the study of adsorption in the RPA (on RPBE's orbitals and structures) gives the (110) surface plane of Pt3Ag [Cmmm, orthorhombic] a RPA energy of atop CO relative to its most stable non-atop site of -0.17 eV.
HSE06 hybrid DFT predicts that MoTe2O7 [P21/c, monoclinic] has a calculated energy gap of 3.98 eV.
r2SCAN meta-GGA predicts that Ni3Ga3Al [Ia-3d, cubic] has a modulus of elasticity in shear of 80 GPa and a Young modulus of 205 GPa.
r2SCAN meta-GGA gives the (100) surface plane of indium tungstate [Pbcn, orthorhombic] a VBM depth below vacuum of 8.26 eV.